DFT results

KMoO₈P₂ [P2₁/c] was studied in r²SCAN+U, where its maximum sphere-projected spin moment equals 0.43 μB and its energy change from the most favourable altermagnetic order to the most favourable competing order equals -1.0 meV per magnetic atom.
WTi₇N₈ [Fm-3m] was studied in r²SCAN, where its closest Ti–N contact distance equals 2.10 Å and its closest W–N contact distance equals 2.15 Å.
Within r²SCAN+U, Ra2NiPoO6 [R-3m] is found to have a maximum sphere-projected spin moment of 1.64 μB.
Within r²SCAN+rVV10, Rb₅CsH₆ [C2/m] is found to have a closest Rb–H contact distance of 2.91 Å and a closest Cs–H contact distance of 3.09 Å.
Within r²SCAN, ZnPtRhV [P4mm] is found to have a Curie–Weiss temperature of 201 K.
Within r²SCAN, RuNiFeGe [F-43m] is found to have an absorption cross section per unit volume of a small sphere in water from 400 to 700 nm of 11 μm²/μm³ and an absorption cross section per unit volume of a small sphere in water from 700 to 1350 nm of 6.5 μm²/μm³.
Within r²SCAN, Rh₄RuHf₅ [P4/mmm] is found to have an elastic modulus c11 of 227 GPa, an elastic modulus c12 of 170 GPa, an elastic modulus c13 of 186 GPa, an elastic modulus c33 of 207 GPa, an elastic modulus c44 of 61.9 GPa and an elastic modulus c66 of 60.9 GPa.
ZnPd₂NiSc₄ [R-3m] was studied in r²SCAN (remark: metallic, and in good metals electrons carry most of the heat), where its B/G equals 3.29, its longitudinal sound velocity equals 5.00 km/s, its transverse elastic wave velocity vt equals 2.32 km/s, its average speed of sound equals 2.62 km/s, its Debye characteristic temperature equals 300 K and its minimum lattice thermal conductivity equals 0.80 W/(m K).
Within r²SCAN+rVV10, La₄GeAs₂ [I-42d] is found to have a N_5d(EF) of La in states/(eV·La atom) of 1.44, a N_4f(EF) of La in states/(eV·La atom) of 0.13, a N_4s(EF) of Ge in states/(eV·Ge atom) of 0.009, a N_4p(EF) of Ge in states/(eV·Ge atom) of 0.21, a N_4s(EF) of As in states/(eV·As atom) of 0.010 and a N_4p(EF) of As in states/(eV·As atom) of 0.13.
Within r²SCAN, Pu₂CoRbS₄ [Cmcm] is found to have an absolute local spin moment on Co including SOC of 1.90 μB and an absolute local spin moment on Pu including SOC of 4.58 μB.
GaCo₂La₂ [P4/mbm] was studied in r²SCAN + spin-orbit coupling, where its magnetocrystalline anisotropy constant equals 0.34 MJ/m³ and its magnetocrystalline anisotropy energy equals 0.11 meV per magnetic atom.
Within HSE, WFeRa₂O₆ [I4/mmm] is found to have a theoretical energy gap of 2.37 eV.
Within r²SCAN, MgZr3Mn2 [P4/mmm] is found to have a spectral width of the hyperbolic regime of 0.00 eV and an average interband contribution to Im(ε) in the 800–2500 nm range of 32.
CmZn3As3 [R-3] was studied in r²SCAN, where its occupied As 4s band centre relative to the VBM equals -11.04 eV, its occupation n_4p per As atom equals 4.3 and its occupied As 4p band centre relative to the VBM equals -2.84 eV.
Sn₂RuCa [Cmcm] was studied in r²SCAN, where its free-carrier plasma frequency equals 4.14 eV, its √⟨v_F²⟩ equals 5.38 ×10⁵ m/s, its interconnect figure of merit ρλ equals 15.8 ×10⁻¹⁶ Ω m², its minimum plasma energy ħω_p equals 2.79 eV, its largest principal plasma frequency equals 4.92 eV and its ρλ product along the best axis equals 11.4 ×10⁻¹⁶ Ω m².
WMn₂Si [P4/mmm] was studied in r²SCAN, where its E_f equals -0.04 eV atom⁻¹.
Within r²SCAN, PtPdRhSb [P4/nmm] is found to have an occupation n_5s per Sb atom of 1.5, a band center ε_5s − EF of occupied Sb states of -10.81 eV, an occupation n_5p per Sb atom of 3.1 and a band center ε_5p − EF of occupied Sb states of -5.13 eV.
Within r²SCAN, Zn₂Ag₃Mg [P4/mmm] is found to have an electric field gradient Vzz at Mg of 0.06 ×10²¹ V/m², a (Vxx − Vyy)/Vzz at the Mg site of 0.00, a Mg quadrupolar coupling magnitude of 0.270 MHz, a max. NQR freq. (Mg) of 0.081 MHz, an electric field gradient Vzz at Zn of -0.17 ×10²¹ V/m² and a (Vxx − Vyy)/Vzz at the Zn site of 0.00.
Within r²SCAN+rVV10, SrErInCl6 [P-31c] is found to have a me* (DOS) of 3.5 m₀, a NC (300 K) of 1.6e+20 cm^-3, an energy distance from the lowest conduction band to the next of 0.07 eV, a hole mass of 1.0 m₀, a mh* (DOS) of 0.99 m₀ and an effective density of states for holes at room temperature of 2.5e+19 cm^-3.
Within r²SCAN+rVV10, CsS₃ [P-1] is found to have an E_f of -0.69 eV atom⁻¹.
Zr₄CaN₆ [Cmcm] was studied in r²SCAN, where its formation energy relative to the convex hull equals 0.0 meV atom⁻¹, its cohesive energy per atom equals 6.67 eV atom⁻¹ and its theoretical density equals 5.67 g cm⁻³.
Within r²SCAN+U+rVV10, Mo₃CsBr₃Cl₄ [P-31c] is found to have a me* (DOS) of 22 m₀, a NC (300 K) of 2.6e+21 cm^-3, an energy distance from the lowest conduction band to the next of 0.00 eV, a hole mass of 11 m₀, a mh* (DOS) of 9.9 m₀ and an effective density of states for holes at room temperature of 7.9e+20 cm^-3.
Cd₃TeSe₂ [Fdd2] was studied in HSE, where its theoretical energy gap equals 1.44 eV.
NdK₃Si₂O₇ [P6₃/mcm] was studied in r²SCAN, where its occupation n_2p per O atom equals 5.1 and its occupied O 2p band centre relative to the VBM equals -2.02 eV.